First-principles data

Formula, Space group, System, Functional, Remark, Result
F-terminated bixbyite Y2O3(111) (9.3 F nm⁻²), -, "etch step HCl(g) → Cl (on 1 Y) + H (on 1 O) (HCl splitting its H-Cl bond, starting over Y and O), in-plane supercell area: 1.94 nm2", RPBE//r2SCAN+rVV10, "not checked against measurements; the surface has many forms, and lower ones may exist", "energy of reaction, separated reactants to product -0.95 eV"
anatase TiO2(101) without adsorbates, -, "reaction Zr(NMe2)4 → Zr(NMe2)3* + NMe2* (dissociative adsorption), computational cell spanning 1.16 nm^2", rev-vdW-DF2//r2SCAN+rVV10, r2SCAN+rVV10 missed its lab check on barriers; a higher saddle may lie on the way; crowded by its periodic images; the saddle covers only a later part of the step; the saddle covers only part of the step, reverse barrier 0.03 eV
amorphous oxide of In and Zn in the atomic ratio 5:1, -, "Zn atom (bonded to 4 O at 1.93 to 2.05 Å), no defects, quench #7", r2SCAN with semicore states, "such values missed their lab check; a learned potential made the glass; the sign means little, as η is near 1", C_Q(⁶⁷Zn) 24.4 MHz
Sb2Te3, -, "recoil event initiated on the tellurium sublattice, tetradymite structure, 6-fold coordinated by Sb, 140-atom supercell at 0 K, r2SCAN+rVV10 lattice constants, recoil ~3° from [11-20] and 45° from a bond direction, impact parameter 0.2 Å with the Te atom 4.3 Å ahead", r2SCAN molecular dynamics, -, peak kinetic energy of the most energetic secondary recoil for a primary recoil of 22.6 eV 12.2 eV; peak kinetic energy of the most energetic secondary recoil for a primary recoil of 24.8 eV 14.2 eV
amorphous oxide of Ga and Zn in the atomic ratio 5:1, -, "Ga atom (bonded to 4 O; 3.90 Å from the defect) at interstitial H (charge -1; as H on metal; nearest metals Ga at 1.7 Å, Ga at 1.8 Å, Ga at 2.8 Å, Ga at 3.0 Å and Ga at 3.6 Å)", r²SCAN, "not checked against measurements; a learned potential made the glass; usually not the lowest form at this charge; includes a lasting rearrangement of the glass; without the cell's charged background, about 0.2 eV higher per unit of positive charge; with the core hole its sign may differ", initial-state Ga 1s core-level shift (CLS) from the mean Ga binding energy in the defect-free film 0.36 eV; initial-state gallium 1s core-electron binding energy minus that of the same atom without the defect 0.01 eV
clean TiN(100) surface, -, "N atom (in H3N2; bonded to 2 H and N, and to Ti of the surface) of the adsorbed product of the step N2H4 → NHNH2* + H* (N2H4 dissociates at a bond to H), 0.86 nm⁻² coverage", r2SCAN ΔSCF on r2SCAN+rVV10 geometries, "its lab check passed, but had no case like this; the program warned about the relaxation's electronic state; the product may have lower forms", "N 1s binding energy (referenced to the Fermi level, calibrated to one measured line) 400.81 eV; N 1s core-level shift with respect to the substrate line 3.59 eV; initial-state contribution to the N 1s core-level shift relative to the substrate peak 1.76 eV; relaxation contribution to the N 1s chemical shift with respect to the substrate peak 1.83 eV"
amorphous oxide of In and Ga in the atomic ratio 1:1, -, "Ga atom (bonded to 4 O; 3.17 Å from the defect) at an O vacancy (charge +2; the missing O was bonded to 3 Ga; nearest metals Ga at 2.0 Å, Ga at 2.2 Å, Ga at 2.3 Å, Ga at 3.2 Å and In at 3.5 Å)", r²SCAN, "not checked against measurements; a learned potential made the glass; without the cell's charged background, about 0.2 eV higher per unit of positive charge; with the core hole its sign may differ", initial-state Ga 1s core-level shift (CLS) from the mean Ga binding energy in the defect-free film 0.60 eV; initial-state gallium 1s core-electron binding energy minus that of the same atom without the defect 0.13 eV
"free-standing Hf0.5Zr0.5O2 slab (parent phase: non-polar orthorhombic Pbcn, orientation: (100), cation layers: 6)", -, "indexed using lattice parameters 4.9, 5.7 and 5.2 Å, alternating planes of hafnium and zirconium, uptake of 2 H2O per 30 Å² cell on each face", HSE06 on r2SCAN+rVV10 geometries, not checked against measurements; the bare film is only metastable; sensitive to the arrangement of H, "Δ(E_vac − E_VBM) relative to the bare film (bulk VBM, mean of the two faces) -0.39 eV"
regular Ga-O bond near the interface of amorphous SiO2 on β-Ga2O3(-201), -, "0.0 Å into the β-Ga2O3 from interface 1, total charge 0, reaction: Ga-O + NH3 → Ga-NH2 + H-O", r²SCAN, one path at one site in one model; not checked against measurements, "activation energy of the forward reaction 0.73 eV; reverse barrier 0.34 eV; reaction energy, ΔE 0.39 eV"
HfCp2(NH) adsorbed on Hf/N-terminated HfN(100), -, -, rev-vdW-DF2, "an adsorbate's ring lies on the surface, and has nearly left its metal", "Bader charge on the adsorbate (net) -1.07 e; ΔWF on adsorption, 1.54 nm² per adsorbate -0.06 eV; highest adsorbate normal-mode frequency (harmonic approximation) 3422 cm⁻¹"
reconstructed m-HfO2(001) (initially bare) with 0.9 per nm² of O→2 Br substitutions, -, "recoil ejection of Br from the surface, topmost Br, bonded to 1 surface Hf atom, initial velocity along the outward normal, 1.06 nm² supercell, T = 0 K", r2SCAN+rVV10 on r2SCAN geometries, not checked against measurements, unrelaxed removal energy of neutral Br (all atoms fixed) 5.25 eV
monoclinic ZrO2, P2_1/c, "nearest-neighbor F_O–F_i pair, charge +1, spin 1/2, on the O site with 3 Zr at a mean 2.09 Å, about C1 symmetry, nucleus: O with 1 F at 2.09 Å and 3 Zr at 2.16 to 2.29 Å, with the most spin", r2SCAN on HSE06 geometries, -, ¹⁷O NQCC -11.5 MHz; site spin magnetisation (Voronoi-cell integration) 0.729 electrons
diamond (space group Fd-3m) doped with 1.56 at.% substitutional thallium on carbon sites (2.8×10²¹ atoms/cm³), -, "periodically repeated neutral dopants, lattice constants fixed at the undoped r2SCAN values, no SOC", LAK on r2SCAN geometries, not checked against measurements; the valence band edge is ill-defined, calculated mean position of the second-lowest majority-spin-channel impurity band within the gap with respect to the valence-band top 1.01 eV; calculated onset of the second-lowest majority-spin impurity band in the band gap above the VBM 0.85 eV; calculated top of the second-lowest in-gap impurity band (majority spin) vs. VBM 1.30 eV; filling of the second-lowest majority-spin impurity band in the gap 100 %; Tl site projection of the second-lowest spin-majority in-gap defect band 25 %; contribution of the neighbors of Tl to the second-lowest majority-spin impurity band in the gap 36 %
bixbyite In2O3, -, "nearest-neighbor Ga_In–Zn_In pair, charge 0, spin 1/2, on the In site with 6 O at a mean 2.18 Å and the In site with 6 O at a mean 2.19 Å, about C1 symmetry, nucleus: In with 6 O at 2.13 to 2.31 Å, 2.31 Å from the atom with the most spin", PBEsol on HSE06 geometries, "a lower, rearranged state exists", indium-115 quadrupole coupling constant eQV_zz/h 149 MHz; site spin magnetisation (Voronoi-cell integration) -0.004 electrons
interstitial F in non-crystalline Ga-Zn oxide of metal ratio Ga:Zn = 2:1, -, "site where it relaxes to a fluoride ion in the -1 charge state, F coordinated to Ga (2.05 Å) and Zn (2.05 Å), Fermi level at the CBM, relative to ½F2", HISS, a learned potential made the glass; not checked against measurements; one site in one model; includes a lasting rearrangement of the glass, "defect formation energy, q = -1 -4.63 eV"
non-crystalline ZnSnO3, -, "reaction Sn-O + H2 → Sn-H + H-O of one molecule with one Sn-O bond, one 1.96 Å bond, chosen for its low-lying saddle point, between the attacked Sn (bonded to 5 O) and the leaving O (bonded to 2 Zn and 1 Sn, at 104° and 124° to the bond)", r2SCAN on r2SCAN+rVV10 geometries, not checked against measurements; a learned potential made the glass; the search is unsure in glasses with a metal; the energy may include a settling of the glass, pre-reaction complex (PRC) formation energy from the free gas molecule and the empty glass host 0.80 eV